{"formula": "LiH3SO", "sg": "C2/m", "xc": "HSE06+D3", "remark": "doubtful: the cell and its end members may not have kept one structure", "energy of mixing from LiH3O2 and LiH3S2 in the C2/m structure [meV/atom]": 87.34}